Calculated properties

GaAl3P4 in P-43m, Ru on Al's site, an ordered alloy | r²SCAN (remark: this charge state isn't settled) | minimum Ru–P interatomic distance in charge state -1 2.32 Å | Ru displacement from the ideal lattice site, charge state -1 0.00 Å